DFT results

A neutral missing Al atom (VAl) (9-fold site) in CoAl5 (space group I4/mcm) (supercell size: 24 atoms, chemical potential limit: Al-rich) was studied in hybrid DFT (HSE06) (remark: doubtful: it includes the strain energy of another functional's geometry), where its formation energy equals 1.17 eV.

Within MS-B86bl, neutral H in an interstitial position (H(i)) in Hf4NbC2N3 (space group I4mm) (supercell size: 50 atoms, reference: pure elements) (remark: doubtful: it includes the strain energy of another functional's geometry) is found to have a formation energy of 1.52 eV.

A neutral missing Hf atom (VHf) (17-fold site) in Hf3Cu6Ga5 (space group C2/m) (supercell size: 28 atoms, reference: pure elements) was studied in AM05 (remark: doubtful: it includes the strain energy of another functional's geometry), where its formation energy equals 3.16 eV.

Within r2SCAN+rVV10, neutral Li in an interstitial position (Li(i)) in HMnNiO3 (space group Cmc21) (supercell size: 24 atoms, reference: pure elements) is found to have a formation energy of -0.28 eV.

Within r2SCAN+rVV10, a neutral missing Ti atom (VTi) in ScTiN (space group Pnma) (supercell size: 24 atoms, reference: pure elements) is found to have a formation energy of 3.05 eV.

Within DFT (r2SCAN), neutral antisite Pd on the Ge sublattice (PdGe) (site 2 of 3) in Y2Pd3RhGe4 (space group P-4m2) (supercell size: 40 atoms, reference: pure elements) is found to have a formation energy of -0.31 eV.

Within DFT (r2SCAN), neutral H in an interstitial position (H(i)) in MgZn6O7 (space group R3m) (supercell size: 42 atoms, reference: pure elements) is found to have a formation energy of 1.64 eV.

Within vdW-DF3-opt2, neutral antisite Hf on the Au sublattice (HfAu) in Hf3IrAu2Al3 (space group P31m) (supercell size: 27 atoms, reference: pure elements) (remark: doubtful: it includes the strain energy of another functional's geometry) is found to have a formation energy of 3.26 eV.

A neutral missing Te atom (VTe) in Ba4BiTeO (space group Cmcm) (supercell size: 28 atoms, reference: pure elements) was studied in DFT (PBEsol) (remark: doubtful: it relaxed to a cell whose proportions differ from the given one's by over 8%), where its formation energy equals 4.11 eV.

A neutral Mg vacancy (site 2 of 3) in Mg3Cd3S2Se4 (space group Cm) (36-atom cell, from the pure elements) was studied in r2SCAN+rVV10, where its formation energy equals 5.84 eV.

Neutral H in an interstitial position (H(i)) in Y2Pt2Pd4B (space group I4/mmm) (supercell size: 36 atoms, reference: pure elements) was studied in rMS-RPBEl (remark: doubtful: it includes the strain energy of another functional's geometry), where its formation energy equals 0.92 eV.

Neutral antisite Pd on the Cu sublattice (PdCu) in ScPdCu (space group Cmcm) (supercell size: 36 atoms, reference: pure elements) was studied in hybrid DFT (HSE06) (remark: doubtful: it includes the strain energy of another functional's geometry), where its formation energy equals -0.91 eV.

Neutral antisite Sn on the Te sublattice (SnTe) (site 2 of 3) in Sn4GeTe5 (space group C2/m) (supercell size: 30 atoms, reference: pure elements) was studied in MACE-MPA-0 (machine-learned potential) (remark: doubtful: the cells may differ in a second way, such as a distortion that only some of them made, so their differences needn't come from the stated change), where its formation energy equals 1.04 eV.

Within r2SCAN+D3(BJ)-ATM, a neutral missing Ag atom (Va(Ag)) in Ag3VSe4 (space group P-43m) (supercell size: 32 atoms, reference: pure elements) is found to have a formation energy of 0.51 eV.

A neutral Pu vacancy in PuCl3 (space group P63/m) (24-atom cell, Cl-rich) was studied in MACE-MPA-0 (machine-learned potential), where its formation energy equals -1.58 eV.

Within TPSS, a neutral He interstitial in Ba8Bi5Se (space group I-4) (28-atom cell, from the pure elements) (remark: doubtful: it includes the strain energy of another functional's geometry) is found to have a formation energy of 0.57 eV.

Within vdW-DF, a neutral missing Ti atom (VTi) in Na2TiGeO5 (space group P4/nmm) (supercell size: 36 atoms, reference: pure elements) (remark: doubtful: it includes the strain energy of another functional's geometry) is found to have a formation energy of 15.25 eV.

Within hybrid DFT (HSE06), a neutral missing Sb atom (VSb) in HfNi6Sb (space group P4/mmm) (supercell size: 32 atoms, reference: pure elements) (remark: doubtful: it includes the strain energy of another functional's geometry) is found to have a formation energy of 2.89 eV.

Neutral antisite Sb on the In sublattice (SbIn) in Ni6In2BiSb (space group P-6m2) (supercell size: 30 atoms, reference: pure elements) was studied in hybrid DFT (HSE06) (remark: doubtful: it includes the strain energy of another functional's geometry), where its formation energy equals -0.49 eV.

Within r2SCAN+D3(BJ), neutral antisite Zr on the Ta sublattice (ZrTa) in ZrTaNb2 (space group P4/mmm) (supercell size: 32 atoms, reference: pure elements) is found to have a formation energy of 0.32 eV.

Within MACE-MPA-0 (machine-learned potential), neutral antisite Pt on the Ni sublattice (PtNi) (site 2 of 2) in PtNi6Ge (space group P-6m2) (supercell size: 24 atoms, reference: pure elements) is found to have a formation energy of 0.15 eV.

A neutral missing Ag atom (VAg) in Ca2YAgSe4 (space group P2/m) (supercell size: 32 atoms, reference: pure elements) was studied in DFT (r2SCAN), where its formation energy equals 0.89 eV.

A neutral missing Pt atom (VPt) (next to 3 La and 6 Sn) in LaPtSn (space group P31m) (supercell size: 27 atoms, reference: pure elements) was studied in hybrid DFT (HSE06) (remark: doubtful: it includes the strain energy of another functional's geometry), where its formation energy equals 2.86 eV.

A neutral missing S atom (VS) (site 4 of 4) in TaSn3S8 (space group P2/m) (supercell size: 24 atoms, reference: pure elements) was studied in r2SCAN+rVV10 (remark: doubtful: it includes the strain energy of another functional's geometry), where its formation energy equals 2.28 eV.